| crystal | symmetry | functional | formation energy [eV per atom] |
|---|---|---|---|
| AgSe | P63mc | r²SCAN | 0.1 |
| Al₃BeZn₅LiAs₂S₈ | P1, triclinic | r²SCAN | -1.0 |
| KGaTi3O8 | P2/m | r²SCAN | -3.0 |
| GaCoLa | C2/m, monoclinic | r²SCAN | -0.4 |
| ZrSc₂Si₂ | P4/mbm, tetragonal | r²SCAN | -0.8 |
| half-Heusler SnPtU | - | r2SCAN+rVV10 | -0.7 |
| BiPb₂Sr | Cmcm, orthorhombic | r2SCAN+rVV10 | -0.4 |
| CrRb₃Se₄ | Pnma, orthorhombic | r2SCAN+rVV10 | -1.1 |
| CuMg13HfTaMo4N20 | P21 | r²SCAN | -1.0 |
| BaAg2SnS4 | I222 | r2SCAN+rVV10 | -0.9 |
| Ge₃As₂Te₆ | P6₃mc, hexagonal | rev-vdW-DF2 | 0.0 |
| Ni₄EuLa | F-43m, cubic | r²SCAN | -0.2 |